First-principles data

DFT-HSE06 run on YNiZn3 in P21/m, (010) surface, 8.0 Å film (remark: doubtful: it includes the strain energy of another functional's geometry) finished: surface energy = 1.23 J/m²